{"formula": "H-passivated Ge(110), one H per top Ge, with 1.5 nm⁻² O added by adsorption", "case": "reaction O(g) → O(surface), cell area 1.36 nm²", "xc": "RPBE//r2SCAN+rVV10", "remark": "r2SCAN+rVV10 missed its lab check on metals", "mean energy change of the reaction on going from zero to this coverage [eV]": -5.24}
{"formula": "NH2/NH3-terminated GaN(0001) (3:1, one ligand on every top Ga) after NH2-to-Cl exchange at 1.0 sites/nm²", "case": "reaction NH2(surface) + HCl(g) → Cl(surface) + NH3(g), cell area 1.05 nm²", "xc": "r2SCAN+rVV10", "remark": "not checked against measurements; the polar slab has an unscreened field", "mean energy change of the reaction on going from zero to this coverage [eV]": -1.33}
{"formula": "F-covered Si(111) at 7.8 F atoms/nm², starting from the clean (2×2) reconstruction with adatoms and rest atoms", "case": "reaction HF(g) → F(surface) + 1/2 H2(g), cell area 1.53 nm²", "xc": "r2SCAN+rVV10", "remark": "this method missed its lab check on metals; a rebuilt layer, which a real surface needn't reach", "mean energy change of the reaction on going from zero to this coverage [eV]": -1.92}
{"formula": "initially bare rutile SnO2(110), after replacing 0.8 O per nm² by 2 Br each", "case": "reaction O(surface) + 2 HBr(g) → 2 Br(surface) + H2O(g), 1.29 nm² cell", "xc": "HSE06//r2SCAN+rVV10", "remark": "not checked against measurements; sensitive to the slab's thickness", "mean energy change of the reaction on going from zero to this coverage [eV]": -2.19}
{"formula": "Ir(100) slab, initially bare, with Br surface coverage of 13.6 atoms per square nanometre", "case": "reaction Br(g) → Br(surface), cell area 1.18 nm²", "xc": "rev-vdW-DF2//r2SCAN+rVV10", "remark": "r2SCAN+rVV10 missed its lab check; a rebuilt layer, which a real surface needn't reach", "mean energy change of the reaction on going from zero to this coverage [eV]": -2.40}
{"formula": "rearranged form of α-cristobalite SiO2(101) with NH2, after adsorbing 3.7 HF per nm²", "case": "reaction HF(g) → HF(surface, split or whole), 1.63 nm² cell", "xc": "RPBE//r2SCAN+rVV10", "remark": "not checked against measurements; the surface is metastable, as it has a lower form", "mean energy change of the reaction on going from zero to this coverage [eV]": -0.96, "mean ΔE_rxn from 2.5 nm⁻² up to this coverage [eV]": -0.80}
{"formula": "diamond(111), with one H on each top C atom, after adsorbing 2.3 HF per nm²", "case": "reaction HF(g) → HF(surface, split or whole), cell area 0.88 nm²", "xc": "(RPA+rSE)@PBEsol//r2SCAN+rVV10", "remark": "r2SCAN+rVV10 missed its lab check on metals; a rebuilt layer, which a real surface needn't reach", "mean energy change of the reaction on going from zero to this coverage [eV]": 1.05}
{"formula": "anatase TiO2(001) fluorinated with 4.7 terminal F nm⁻², plus 0.8 HF nm⁻² adsorbed", "case": "reaction HF(g) → HF(surface, split or whole), cell area 1.28 nm²", "xc": "HSE06//r2SCAN+rVV10", "remark": "not checked against measurements; a rebuilt layer, which a real surface needn't reach", "mean energy change of the reaction on going from zero to this coverage [eV]": -0.69}
{"formula": "4H-SiC(000-1), with one H on each top C atom, after replacing 1.0 H per nm² by I", "case": "reaction H(surface) + 1/2 I2(g) → I(surface) + 1/2 H2(g), 0.98 nm² cell", "xc": "HSE06//r2SCAN+rVV10", "remark": "r2SCAN+rVV10 missed its lab check on metals; on the hexagonally stacked one of this polytype's two terraces", "mean energy change of the reaction on going from zero to this coverage [eV]": 0.52}
{"formula": "Rh(111) slab, initially bare, with N surface coverage of 1.3 atoms per square nanometre", "case": "reaction N(g) → N(surface), cell area 0.75 nm²", "xc": "r2SCAN+rVV10", "remark": "this method missed its lab check; its electronic state is in doubt; r2SCAN+rVV10's magnetism here may be an artefact", "mean energy change of the reaction on going from zero to this coverage [eV]": -5.39}
{"formula": "O/GaAs(110) with 8.9 O atoms nm⁻² adsorbed on the originally clean surface", "case": "reaction H2O(g) → O(surface) + H2(g), cell area 1.35 nm²", "xc": "(RPA+rSE)@PBEsol//r2SCAN+rVV10", "remark": "r2SCAN+rVV10 missed its lab check on metals; a rebuilt layer, which a real surface needn't reach", "mean energy change of the reaction on going from zero to this coverage [eV]": -0.41}